First-principles data

PBEsol run on CdIn2SiAsP3 (space group Cm) (remark: doubtful) finished: mean electronic relative permittivity = 11.88, long-wavelength refractive index (mean over directions) = 3.447
DD-PBE0 run on Sr2SeI2 (space group P-3m1), lattice fixed to that of Sr2TeI2 finished: theoretical smallest direct gap = 5.039 eV
HSE06 run on Al2AgTi (space group P4mm) finished: density of states within about 0.2 eV of the Fermi level = 0.381 states/eV per atom, mean Fermi velocity = 5.530 10⁵ m/s
HSE06 run on half-Heusler RuTaSb, uniaxially strained by +2.4% along [001] finished: theoretical smallest direct gap = 2.588 eV
LDA (VWN) run on YV2Al4 (space group I4/mmm), on the lattice of YNb2Al4 finished: density of states within about 0.2 eV of the Fermi level = 0.667 states/eV per atom
WC run on RuIr3 (space group Cmmm) (remark: doubtful: it includes the strain energy of another functional's geometry) finished: energy relative to the I4/mmm structure = 7.33 meV/atom
PBEsol run on Be4CsP3 (space group P4/mmm) finished: elastic constant C13 = 25.63 GPa, elastic constant C33 = 90.32 GPa, elastic constant C44 = 40.27 GPa, Poisson's ratio (Hill average) = 0.190, longitudinal speed of sound in a polycrystal = 5.933 km/s, transverse speed of sound in a polycrystal = 3.671 km/s
PBEsol run on SrBa2O3 (space group Cmcm) finished: shear modulus (Hill average) = 33.77 GPa, Young's modulus (Hill average) = 88.61 GPa, highest zone-centre vibration of the computed cell = 442.7 cm⁻¹, energy of mixing from BaO and SrO in the P63/mmc structure = 14.32 meV/atom, Poisson's ratio (Hill average) = 0.312, longitudinal speed of sound in a polycrystal = 4.516 km/s